{"formula": "BN cluster model B(NH2)(OH)–NHB(NH2)2 undergoing B–N bond cleavage by H3PO4 (aq)", "case": "3 further explicit waters, etchant at 1 mol/L, associative path", "xc": "ωB97M-V/SMD//B3LYP-D4", "remark": "this method missed its lab check", "electronic energy of the reactant complex relative to the separated reactants [kJ/mol]": -72.7, "electronic energy of the first transition state relative to the separated reactants (B-O forms and H transfer) [kJ/mol]": -60.2, "electronic energy of the first intermediate relative to the separated reactants (adduct) [kJ/mol]": -113.8, "electronic energy of the second transition state relative to the separated reactants (2 H transfers) [kJ/mol]": -73.3, "electronic energy of the second intermediate relative to the separated reactants (adduct) [kJ/mol]": -127.1, "electronic energy of the third transition state relative to the separated reactants (B-N breaks) [kJ/mol]": -70.4}
{"formula": "Pd at the coincidence interface of Rh(111) with Al-terminated α-Al2O3(0001)", "case": "one solute atom per 0.75 nm², matched at 3:1 surface cells, rotated by 30°, Al2O3 strained by -2.2% and -2.2%", "xc": "r2SCAN meta-GGA", "remark": "this method missed its lab check; an idealized interface, with no sites tried inside the Al2O3; the cell's two interfaces act on each other across the thin layer; the host has moments that may be an artifact", "Rice-Wang change in the work of separation per solute atom (negative if embrittling) (solute on the Rh fracture surface) [eV]": -0.27, "change in the work of separation per area (solute on the Rh fracture surface) [J/m²]": -0.06}
{"formula": "a-InZnO (In:Zn = 2:1)", "case": "O atom (bonded to 3 In and 1 Zn; to 2 In and 1 Zn without the defect; 2.91 Å from the defect) at an O vacancy holding two H (charge 0; as two H on metals; the missing O was bonded to 4 In; nearest metals In at 1.7 Å, In at 2.4 Å, In at 2.4 Å, In at 2.8 Å and Zn at 3.7 Å)", "xc": "r2SCAN meta-GGA", "remark": "such values missed their lab check; a learned potential made the glass; includes a lasting rearrangement of the glass", "quadrupole coupling C_Q of ¹⁷O [MHz]": -2.21, "field-gradient asymmetry η": 0.73}
{"formula": "alpha-quartz silicon(IV) oxide", "case": "Si vacancy defect next to a S atom occupying an O lattice site, charge +1, spin 1/2, about C1 symmetry, nucleus: Si with 4 O at 1.59 to 1.66 Å, 2.91 Å from the atom with the most spin", "xc": "HSE06 hybrid DFT", "remark": "this charge is never the stable one", "net spin on the atom (in its Voronoi cell) [electrons]": 0.002, "net s spin on the atom (in its PAW sphere) [electrons]": 0.001, "net p spin on the atom (in its PAW sphere) [electrons]": 0.001}